crystal & system & functional & remark & result \\
\hline
amorphous SiO2 with 4.1 OH per nm² & reaction O-H* + ZrCp(NMe2)3 → O-Zr(C5H5)(NMe2)2* + HNMe2 (ZrCp(NMe2)3 = (cyclopentadienyl)tris(dimethylamido)zirconium) at a full inhibitor layer of (dimethylamino)trimethylsilane (bound by SiMe3(NMe2) + H* → SiC3H9* + C2H7N; 2.8 per nm²), less one molecule per cell,, 1.45 nm² cell, gas at 10 Pa & transition-state theory on r2SCAN+rVV10 & not checked against measurements; an unconfirmed saddle; one patch of a glass that a learned potential made; the slab has a lower form; with estimated vibrations & Arrhenius activation energy E$_a$ with the adsorbed state as initial state, T = 250 °C 0.06 eV; log10 of the pre-exponential factor for the reaction from the adsorbed state in s⁻¹ at 250 °C 11.7; log10 k$_{fwd}$ (k$_{fwd}$ in s⁻¹, adsorbed reactant) at 250 °C 11.2; log10 of the rate constant of the reverse reaction in s⁻¹ at 250 °C 10.1; decadic logarithm of the reaction probability per incident molecule at 250 °C -1.8 \\
amorphous HfO2 with 6.7 OH per nm² & reaction [C6H6N]* + InMe3 → Me* + [C6H6N]InMe2 (InMe3 = trimethylindium) at a full inhibitor layer of aniline (bound by aniline + OH* → C6H6N* + H2O; 4.2 per nm²), 1.19 nm² cell, gas at 10 Pa & transition-state theory on ωB97M-V//r2SCAN+rVV10 & not checked against measurements; one patch of a glass that a learned potential made; with estimated vibrations & log10 of the site-normalized net reaction rate in s⁻¹ at 150 °C, with competing channels neglected -16.1; log10 of the site-normalized net reaction rate in s⁻¹ at 250 °C, with competing channels neglected -13.6; log10 of the site-normalized net reaction rate in s⁻¹ at 350 °C, with competing channels neglected -11.9 \\
wurtzite CoO(0001) with 5.7 bridging OH per nm² (a model of native cobalt oxide) & reaction Ru(tmm)(CO)3 → C7H5O3Ru* + H* (by C-H scission, and then H2O leaves to the gas; Ru(tmm)(CO)3 = tricarbonyl(trimethylenemethane)ruthenium) at a full inhibitor layer of ethanol (bound by EtOH + OH* → C2H5O* + H2O; 5.7 per nm²), less one molecule per cell,, 1.40 nm² cell, gas at 10 Pa & transition-state theory on optB88-vdW//r2SCAN+rVV10 & not checked against measurements; from a constrained structure, not a true saddle; the inhibitors move aside, over an unknown barrier; this method nearly closes the oxide's gap; with estimated vibrations & Arrhenius activation energy E$_a$ with the adsorbed state as initial state, T = 250 °C 2.01 eV; log10 k$_{fwd}$ (k$_{fwd}$ in s⁻¹, adsorbed reactant) at 250 °C -6.4; decadic logarithm of the reaction probability per incident molecule at 250 °C -21.4 \\
bare copper(111) & reaction Mo(PhEt)2 → Mo(PhEt)* + PhEt* (Mo(PhEt)2 = bis(ethylbenzene)molybdenum), 1.48 nm² cell & rev-vdW-DF2//r2SCAN+rVV10 & r2SCAN+rVV10 missed its lab check on barriers; crowded by its periodic images; the adsorbed molecule is an ion; the path was followed in a higher electronic state; the saddle covers only part of the step & ΔE‡ (from the adsorbed state) 1.56 eV \\
clean NiAl(110) & reaction Ru(EtCp)2 → C14H17Ru* + H* (by C-H scission; Ru(EtCp)2 = bis(ethylcyclopentadienyl)ruthenium), 0.92 nm² cell & r2SCAN+rVV10 & not checked against measurements & ΔE$_{rxn}$ (separated reactants → adsorbed products) -0.47 eV \\
θ-TaN(0001), with a full layer of NH in the places of the next N & bis(ethylcyclopentadienyl)ruthenium adsorbed, 0.89 nm² cell & transition-state theory on rev-vdW-DF2//r2SCAN+rVV10 & not checked against measurements; a structure isn't fully relaxed; crowded by its periodic images; its electronic state is in doubt & Arrhenius E$_{des}$ for intact molecular desorption at 250 °C 0.78 eV; common logarithm of k$_{des}$ in s⁻¹ for the molecularly adsorbed species leaving intact at 150 °C 8.2; common logarithm of k$_{des}$ in s⁻¹ for the molecularly adsorbed species leaving intact at 250 °C 10.0; common logarithm of k$_{des}$ in s⁻¹ for the molecularly adsorbed species leaving intact at 350 °C 11.2; common logarithm of k$_{des}$ in s⁻¹ for the molecularly adsorbed species leaving intact at 450 °C 12.1 \\
GaN(0001) with 3/4 ML OH and 1/4 ML H$_2$O on the top-layer Ga atoms & reaction Ru(tmm)(CO)3 → Ru(tmm)(CO)2* + CO (Ru(tmm)(CO)3 = tricarbonyl(trimethylenemethane)ruthenium), 1.05 nm² cell & HSE06-D3(BJ)//r2SCAN+rVV10 & not checked against measurements; the polar slab has an unscreened field; the slab has a lower form & ΔE$_{rxn}$ (separated reactants → adsorbed products) 0.75 eV; reaction energy between isolated reactants and isolated products 0.92 eV; gaseous product desorption energy 0.17 eV \\
bare tungsten(110) & reaction C2F3O* + H2O → C2HF3O + OH* at a full inhibitor layer of CF3COOH (bound by CF3COOH → C2OF3* + O* + ½ H2; 3.4 per nm²), 1.48 nm² cell, gas at 10 Pa & transition-state theory on rev-vdW-DF2//r2SCAN+rVV10 & r2SCAN+rVV10 missed its lab check on layers' densities and losses & Arrhenius activation energy E$_a$ with the adsorbed state as initial state, T = 250 °C 0.68 eV; log10 k$_{fwd}$ (k$_{fwd}$ in s⁻¹, adsorbed reactant) at 250 °C 4.9; log10 of the rate constant of the reverse reaction in s⁻¹ at 250 °C 8.8; Arrhenius activation energy of the gaseous product's desorption step, 250 °C 1.12 eV; log10 of the desorption rate constant of the gaseous product in s⁻¹ at 250 °C 9.1; decadic logarithm of the reaction probability per incident molecule at 250 °C -4.9 \\
NH$_2$/NH-terminated amorphous Si$_3$N$_4$ (4.3 NH$_2$/nm², 4.3 NH/nm²) & bis(cyclopentadienyl)dihydridomolybdenum adsorbed on a full inhibitor layer of acetic acid (bound by AcOH + NH2* → C2H3O2* + NH3; 4.3 per nm²), 1.16 nm² cell, gas at 10 Pa & transition-state theory on r2SCAN+rVV10 & not checked against measurements; one patch of a glass that a learned potential made; the slab has a lower form; with estimated vibrations & log10(θ) at adsorption-desorption equilibrium for the intact molecule, 250 °C, reactions ignored -5.9 \\
bare molybdenum(110) & reaction C3H9Si* + H2 → C3H10Si + H* at a full inhibitor layer of (diethylamino)trimethylsilane (bound by SiMe3(NEt2) → C4H10N* + SiC3H9*; 1.3 per nm²), 1.54 nm² cell, gas at 10 Pa & transition-state theory on rev-vdW-DF2//r2SCAN+rVV10 & r2SCAN+rVV10 missed its lab check on layers' densities and losses; a barrierless path may exist; a lower path may exist; the saddle may be that of another motion & Arrhenius activation energy E$_a$ with the adsorbed state as initial state, T = 250 °C 0.71 eV; log10 k$_{fwd}$ (k$_{fwd}$ in s⁻¹, adsorbed reactant) at 250 °C 6.3; decadic logarithm of the reaction probability per incident molecule at 250 °C -8.3 \\
Mo native oxide, modeled as a-MoO$_3$ with 4.1 OH/nm² & bis(ethylcyclopentadienyl)ruthenium adsorbed on a full inhibitor layer of bis(dimethylamino)dimethylsilane (bound by SiMe2(NMe2)2 + H* → SiC4H12N* + C2H7N; 2.0 per nm²), 1.46 nm² cell & transition-state theory on HSE06-D3(BJ)//r2SCAN+rVV10 & not checked against measurements; one patch of a glass that a learned potential made; with estimated vibrations & Arrhenius E$_{des}$ for intact molecular desorption at 250 °C 0.69 eV; common logarithm of k$_{des}$ in s⁻¹ for the molecularly adsorbed species leaving intact at 150 °C 9.9; common logarithm of k$_{des}$ in s⁻¹ for the molecularly adsorbed species leaving intact at 250 °C 11.5; common logarithm of k$_{des}$ in s⁻¹ for the molecularly adsorbed species leaving intact at 350 °C 12.6 \\
bare iridium(111) & MoO2Cl2 adsorbed on a full inhibitor layer of (dimethylamino)trimethylsilane (bound by SiMe3(NMe2) → SiC5H14N* + ½ H2; 1.9 per nm²), less one molecule per cell,, 1.59 nm² cell, gas at 10 Pa & transition-state theory on optB88-vdW//r2SCAN+rVV10 & not checked against measurements; with estimated vibrations & log10(θ) at adsorption-desorption equilibrium for the intact molecule, 400 °C, reactions ignored 0.0 \\